Calculated properties

TiB2 in P6/mmm, Ag_i migration
functional: r²SCAN
remark: not checked against measurements; may not be converged with the cell's size
highest saddle-point energy along the Ag diffusion path relative to bulk Ag: 13.97 eV

MoSi2 in I4/mmm, Al_i migration
functional: PBEsol on r2SCAN geometries
remark: not checked against measurements; may not be converged with the cell's size
highest saddle-point energy along the Al diffusion path relative to bulk Al: 6.04 eV